{"compound": "V_O with 2 N substituting for 2 adjacent O, near the amorphous SiO2/amorphous InGaZnO4 interface", "system": "within non-crystalline InGaZnO4, 0.8 Å from interface no. 1", "method": "DFT-HSE06", "remark": "one site in one model; shallow levels aren't counted; includes a wider rearrangement of the stack", "equilibrium charge state for E_F = E_VBM of a-InGaZnO4 [e]": 4, "equilibrium charge state at E_F = E_C in a-InGaZnO4 [e]": 0.00}